First-principles data

At the r2SCAN level, NiH in P63/mmc shows a density of 7.97 g/cm³, a cohesive energy of 3.49 eV/atom and a states at Fermi level of 0.391 per eV per atom.
According to r2SCAN+U, MnRb2Cl5 in Cmc21 has a density of 2.67 g/cm³ and an energy above competing phases of 8 meV/atom.
At the PBE level, CoRh2O4 in Fd-3m shows a density of 6.97 g/cm³, an energy above competing phases of 87 meV/atom and a cohesive energy of 4.85 eV/atom.
According to PBE, LiIrGa3 in R-3m has a density of 6.89 g/cm³, an energy above competing phases of 108 meV/atom, a cohesive energy of 3.66 eV/atom and a states at Fermi level of 0.38 per eV per atom.
At the r2SCAN+rVV10 level, CuCs2F4 in Cmce shows a density of 5.11 g/cm³, an energy above competing phases of -42 meV/atom and a cohesive energy of 3.92 eV/atom.
According to r2SCAN, Mn3PN4 in P-43m has a density of 4.82 g/cm³, a cohesive energy of 4.68 eV/atom and a states at Fermi level of 0.17 per eV per atom.
According to r2SCAN+rVV10, PbRb2F6 in Cmcm has a density of 5.72 g/cm³, an energy above competing phases of 17 meV/atom and a cohesive energy of 3.78 eV/atom.
At the r2SCAN+rVV10 level, BeK4N2 in R-3m shows a density of 2.21 g/cm³ and a cohesive energy of 2.59 eV/atom.
At the r2SCAN level, coloradoite (HgTe) shows a density of 7.68 g/cm³, an energy above competing phases of -194 meV/atom, a cohesive energy of 1.57 eV/atom and a states at Fermi level of 0.01 per eV per atom. Measurements on it find a density of 8.09 g/cm³ (coloradoite, given as specific gravity of mineral) and a cohesive energy of 1.6 eV per atom (298 K).
At the r2SCAN level, CrCs3F5 in P4/mbm shows a density of 4.60 g/cm³, an energy above competing phases of 53 meV/atom and a cohesive energy of 4.00 eV/atom.
At the r2SCAN+rVV10 level, Ta9C8S2 in R-3m shows a density of 12.76 g/cm³, an energy above competing phases of 13 meV/atom, a cohesive energy of 8.32 eV/atom and a states at Fermi level of 0.27 per eV per atom.
At the r2SCAN+rVV10 level, NaH2PO4 in Fdd2 shows a density of 2.60 g/cm³, an energy above competing phases of -7 meV/atom and a cohesive energy of 4.55 eV/atom. Measurements on NaH2PO4 (P21/c) find a density of 2.36 g/cm³.
According to r2SCAN, CrZr4Si3 in I4/mcm has a density of 5.88 g/cm³, an energy above competing phases of 81 meV/atom, a cohesive energy of 5.78 eV/atom and a states at Fermi level of 0.51 per eV per atom.
According to r2SCAN, Zn3Mg2S5 in C2 has a density of 3.24 g/cm³, an energy above competing phases of 23 meV/atom and a cohesive energy of 3.50 eV/atom.
At the r2SCAN+rVV10 level, Li4P2Se6 in P-31m shows a density of 3.88 g/cm³, an energy above competing phases of -85 meV/atom and a cohesive energy of 3.34 eV/atom.
According to r2SCAN, UCa3O6 in R3 has a density of 5.15 g/cm³, an energy above competing phases of 37 meV/atom and a cohesive energy of 6.26 eV/atom.